Simulation summary

| compound | symmetry | case | theory | remark | result |
|---|---|---|---|---|---|
| rupture of the In–As bond of In(OH)₂(H₂O)-AsH₂ (a molecular model of InAs) on attack by acetic acid in water | - | pathway with the entering group first bound to the metal, at 1 M etchant with 3 more explicit waters | PBE0-D3(BJ)/SMD//B3LYP-D4 | this method missed its lab check; the metal has fewer neighbors than in many solids, so may react far more easily than its film; the metal may hold too few waters; ωB97M-V's barriers on metals are below measured ones | Gibbs energy of activation at 25 °C taken as the largest increase from the reactants or any preceding minimum on or off the reaction path 86.9 kJ mol⁻¹; per-bond log10 TST rate (rate in s⁻¹) for 1 M etchant at T = 25 °C -2.4 |
| SiO₂(101) (α-cristobalite, single SiOH: 4.9 nm⁻²) | - | Si atom (in C2H6O2Si; bonded to 2 O, and to O of the surface) of the adsorbed product of the step O-Si(nPr)(OMe)2* + H → O-Si(OMe)2* + C3H8 (earlier: Si(nPr)(OMe)3 binds at O-H and loses OMe as MeOH), 0.61 nm⁻² coverage | r²SCAN ΔSCF on r²SCAN+rVV10 geometries | not checked against measurements; the product may have lower forms | core-level Si 2p3/2 binding-energy shift (relative to Si bonded to 3 O and C in gaseous Si(nPr)(OMe)3) 1.22 eV; initial-state part of the Si 2p3/2 shift (relative to Si bonded to 3 O and C in gaseous Si(nPr)(OMe)3) 1.85 eV; final-state (screening) part of the Si 2p3/2 shift (relative to Si bonded to 3 O and C in gaseous Si(nPr)(OMe)3) -0.63 eV |
| Nb | Im-3m | Si migration by the vacancy mechanism, path: the lowest for long-range travel, on Nb's site, paired with a vacancy of Nb | RPBE | an unconfirmed saddle | migration barrier Em 0.79 eV |
| reaction MoCp2(NH)* → MoCp(NH)* + (Cp)* on Mo/N-terminated β-Mo2N(001) | - | - | optB88-vdW//rev-vdW-DF2 | this method puts whole depositions too far uphill; the program warned about an electronic state | surface reaction energy ΔE, each adsorbate in its own cell -0.93 eV |
| monoclinic HfO2 | P21/c | interstitial H, charge -1, no free-carrier scattering, 1e20 defects/cm³, averaged over directions | HSE06 (partly with r²SCAN force constants) + T-matrix and Boltzmann transport | the same calculation in r2SCAN missed its lab check on dopants that give free carriers; the defect's scattering is probably a little low; the host's anharmonic force constants fit less well than usual | loss of lattice thermal conductivity (LTC) at 300 K 13 %; additional thermal resistivity at 300 K 12 m K/kW |
| amorphous InGaZnO4 (cooled at 3 K/ps) | - | O atom (bonded to 1 In and 2 Ga at 1.86 to 2.12 Å), defect-free, quenched sample 3 | r²SCAN with semicore states | such values missed their lab check; a learned potential made the glass | ¹⁷O C_Q 4.93 MHz |
| wurtzite AlN with 12.5% Mg on the cation sublattice compensated by V_N on 4.17% of N sites | - | σ = 0, single SQS configuration, Al₄₂Mg₆N₄₆ | r²SCAN+rVV10 | - | static k value perpendicular to the c-axis at fixed strain 8.09; εzz (static, z ∥ c) at constant strain 9.73 |
| BN | F-43m | interstitial Al, charge +3, no free-carrier scattering, 1e20 defects/cm³ | r²SCAN + T-matrix and Boltzmann transport | this method missed its lab check on dopants that give free carriers; the defect's scattering is probably a little low | κL (300 K, massless defect, IFC perturbation only) 345 W m-1 K-1 |
| gaseous ZnCl(NiPr2)⁺ | - | doublet, cation of: chloro(diisopropylamido)zinc | ωB97X-D3(BJ) | - | Zn partial atomic charge (Hirshfeld) 0.62 e; Cl partial atomic charge (Hirshfeld) -0.21 e; Hirshfeld charge on the diisopropylamido ligand 0.59 e; Zn Hirshfeld spin population 0.04; Cl Hirshfeld spin population 0.00; Hirshfeld spin population on the diisopropylamido ligand 0.96 |
| the gas-phase ion-pair formation e⁻ + C2H5I → C2H5⁺ + I⁻ + e⁻ | - | parent molecule: iodoethane | B2GP-PLYP-D3(BJ)//ωB97X-D3(BJ) | not checked against measurements | minimum energy thermochemically required for the reaction at 0 K 7.46 eV |
| H loss from SiHI₃* to give SiI₃* and H* on the Si-terminated (210) facet of TiSi (axis convention b < c < a) | - | - | r²SCAN+rVV10//rev-vdW-DF2 | not checked against measurements; an adsorbate has partly split | surface reaction energy ΔE, each adsorbate in its own cell -0.17 eV |
| gaseous RhCp(CO)(NMe3)⁺ | - | doublet, cation of: carbonyl(cyclopentadienyl)(trimethylamine)rhodium | ωB97X-D3(BJ) | - | Rh partial atomic charge (Hirshfeld) 0.37 e; Cp ligand charge (Hirshfeld) 0.21 e; sum of Hirshfeld atomic charges over the CO ligand 0.07 e; Hirshfeld charge on the trimethylamine ligand 0.35 e; Rh Hirshfeld spin population 0.63; cyclopentadienyl ligand spin population from Hirshfeld analysis 0.29 |